First-principles data

| Crystal | Space group | System | Theory | Result |
|---|---|---|---|---|
| ordered Al$_{0.625}$Ga$_{0.375}$N | C222, orthorhombic | -0.75% strain applied along the [100] axis | hybrid DFT (HSE06) | mean electron effective mass 0.33 m_e |
| BiKSTe | R3m, rhombohedral | - | hybrid DFT (HSE06) | volume 31.9 Å³/atom |
| CaGeF$_6$ | P-31c, trigonal | - | DFT (r2SCAN) | volume 13.7 Å³/atom |
| RhZnSi$_2$ | Pmmn, orthorhombic | - | PET-OMat-S (machine-learned potential) | formation energy -0.29 eV/atom |
| B$_5$AlN$_4$P$_2$ | R3, rhombohedral | - | TASK | hole mass (harmonic mean over directions) 0.650 m_e |
| Zn$_2$Sr$_2$SiGe | P-6m2, hexagonal | - | DFT (PBEsol) | density of states within about 0.2 eV of the Fermi level 0.246 states/eV per atom |
| NiFe$_2$W | P4/mmm, tetragonal | biaxially strained by -1.6% in the (001) plane | DFT-LDA | density of states within about 0.2 eV of the Fermi level 0.932 states/eV per atom; mean Fermi velocity 2.649 10⁵ m/s; largest spin moment on one atom 0.000 μB |
| corundum-type Mg4Ta2O9 | P-3c1 | +1% biaxial strain in the (11-20) plane | r2SCAN0 | theoretical band gap 7.03 eV |